Calculated properties

At the r²SCAN level, AuC2InZr4 (P-6m2) shows an unscreened Drude plasma frequency ħω_p of 3.49 eV, a lowest unscreened intraband plasma energy over electric-field directions of 1.61 eV, a lowest bulk plasmon energy of 14.51 eV, a solar absorptance αs (opaque) of 48 %, a daylight transmission at 10 nm thickness of 32 % and a hyperbolic bandwidth of 0.00 eV.
According to r²SCAN, Al5Mg2Ti (I4/mmm) has an unscreened Drude plasma frequency ħω_p of 4.58 eV, a lowest unscreened intraband plasma energy over electric-field directions of 4.24 eV, a lowest bulk plasmon energy of 15.05 eV, a quasi-static Q_LSPR (−ε1/ε2) at 633 nm of 0.12, a solar absorptance αs (opaque) of 35 % and a daylight transmission at 10 nm thickness of 13 %.
At the r²SCAN level, AuCoNbZn (P4mm) shows an unscreened Drude plasma frequency ħω_p of 4.95 eV, a lowest unscreened intraband plasma energy over electric-field directions of 3.57 eV, a lowest bulk plasmon energy of 13.36 eV, a quasi-static Q_LSPR (−ε1/ε2) at 633 nm of 0.13, a solar absorptance αs (opaque) of 39 % and a daylight transmission at 10 nm thickness of 22 %.
At the r²SCAN level, Al2MgY2 (Cmmm) shows an unscreened Drude plasma frequency ħω_p of 3.78 eV, a lowest unscreened intraband plasma energy over electric-field directions of 3.40 eV, a lowest bulk plasmon energy of 13.27 eV, a quasi-static Q_LSPR (−ε1/ε2) at 633 nm of 0.39, a solar absorptance αs (opaque) of 44 % and a daylight transmission at 10 nm thickness of 30 %.
According to r²SCAN, Nb2NiRh3 (Cmmm) has an unscreened Drude plasma frequency ħω_p of 3.63 eV, a lowest unscreened intraband plasma energy over electric-field directions of 3.42 eV, a lowest bulk plasmon energy of 9.82 eV, a solar absorptance αs (opaque) of 37 %, a daylight transmission at 10 nm thickness of 10 % and a hyperbolic bandwidth of 0.00 eV.
According to r²SCAN, CuGa4PtSc2 (Amm2) has an unscreened Drude plasma frequency ħω_p of 3.42 eV, a lowest unscreened intraband plasma energy over electric-field directions of 2.38 eV, a lowest bulk plasmon energy of 14.60 eV, a solar absorptance αs (opaque) of 45 %, a daylight transmission at 10 nm thickness of 21 % and a hyperbolic bandwidth of 0.00 eV.
According to r²SCAN, BaIn6Ir4 (I-42m) has an unscreened Drude plasma frequency ħω_p of 2.18 eV, a lowest unscreened intraband plasma energy over electric-field directions of 2.07 eV, a lowest bulk plasmon energy of 11.97 eV, a solar absorptance αs (opaque) of 50 %, a daylight transmission at 10 nm thickness of 34 % and a hyperbolic bandwidth of 0.00 eV.
According to r²SCAN, Ag4Ca2La (Immm) has an unscreened Drude plasma frequency ħω_p of 4.04 eV, a lowest unscreened intraband plasma energy over electric-field directions of 3.52 eV, a lowest bulk plasmon energy of 10.00 eV, a quasi-static Q_LSPR (−ε1/ε2) at 633 nm of 0.99, a solar absorptance αs (opaque) of 30 % and a daylight transmission at 10 nm thickness of 44 %.